DFT results

Task: estimate the r2SCAN+D3(BJ) result for Nb2SeS3 [Cm].
Answer: mass per unit volume 4.933 g/cm^3, mean nearest-neighbor separation 2.487 Å, a 11.68 Å, cell length b 6.728 Å, c-axis lattice parameter 7.281 Å and angle between the a and c axes of the conventional cell 121.8 °

Task: estimate the r²SCAN result for Hf₃Ru₂Ni [No. 123].
Answer: formation energy from the elements -0.68 eV per atom